Computed values

formula  space group  case  functional  remark  result  experiment
O4SiZr  P2/c, no. 13  -  r2SCAN  -  energy of formation -3.24 eV/atom  O4SiZr (phase not stated): formation enthalpy = -2034.7 kJ/mol (298 K)
AlCu5FeO13Rh5  P3m1, no. 156  -  r²SCAN+U  -  gain of the lowest order found, collinear or not, over the try's own 0.0 meV per magnetic atom; gain of a non-collinear order with the crystal held 0.0 meV per magnetic atom; gain of a non-collinear order over the lowest collinear one 0.0 meV per magnetic atom; lead of the lowest order, collinear or not, over parallel spins 2 meV per magnetic atom  -
HfLaMnO5  Pc, no. 7  -  r²SCAN+U  -  energy of formation -3.28 eV/atom  -
Al4Bi4Sc  P2_1/c, no. 14  -  r²SCAN+rVV10  -  net moment 0.00 μB/atom  -
Fe3PtAl3Si  R3  -  r2SCAN  -  net moment 0.68 μB/atom  -
Cu2HfO5  P1, no. 1  -  r2SCAN  -  theoretical least direct gap 0.57 eV  -
Se3Si2  P-3, no. 147  -  r²SCAN+rVV10  -  net moment 0.00 μB/atom  -
HoCrTeO6  P-31c  -  r²SCAN+U  -  energy of formation -2.42 eV/atom  -
Co3AsP  R3m  -  r²SCAN+rVV10  -  energy of formation -0.34 eV/atom  -
Cu3Ti2Ta2O12  C2/m  -  r²SCAN+U  not an altermagnet  spin polarisation of a current along its best direction 0.00 %; largest altermagnetic splitting 0.00 eV; mean altermagnetic splitting 0.000 eV  -
Ni4AlSi3  Pm  (11-1) surface, no spin  r2SCAN  -  surface energy 1.92 J/m2  -
BiNiO6Y2  P1, no. 1  -  r²SCAN+U+rVV10  the magnetic order is undecided  largest atomic moment 1.68 μB; magnetisation 0.06 T; lead of parallel spins over the best other order -1 meV per magnetic atom  -
Ga3N4Sc  Cmc2_1, no. 36  -  r2SCAN  -  theoretical least direct gap 1.83 eV  -
H3Pr  C2/m, no. 12  -  r2SCAN  -  energy of formation -0.62 eV/atom  -
C7Hf12N4  P3m1, no. 156  -  r2SCAN  -  energy of formation -1.38 eV/atom  -
AlCrGa2Ru4  I4_1/amd, no. 141  -  r2SCAN  -  volume 13.4 Å³/atom  -
C3Mn2V2  R-3m, no. 166  (10-17) face  r2SCAN  -  surface energy 1.64 J/m2  -
CdZn2TeSe2  Cc  -  HSE06  -  theoretical band gap 1.91 eV  -
Cr2Zn  P-3m1  (21-31) surface  r2SCAN  -  surface energy 1.70 J/m2  -
Au2BaNbS4  P-1, no. 2  -  r2SCAN  -  density 6.01 g/cm³; energy above competing phases 112 meV/atom; cohesive energy 4.43 eV/atom  -
F7FeZr  Cmme, no. 67  -  r²SCAN+U+rVV10  -  largest atomic moment 4.08 μB; magnetisation 0.00 T; lead of parallel spins over the best other order -47 meV per magnetic atom  -
AsIn  -  -  r²SCAN+rVV10  -  net moment 0.00 μB/atom  -
InPtRhSb  Pmma, no. 51  -  r²SCAN+rVV10  -  energy of formation -0.54 eV/atom  -
Ga2Mn5  I4/mmm, no. 139  -  PBEsol  -  net moment 0.00 μB/atom  -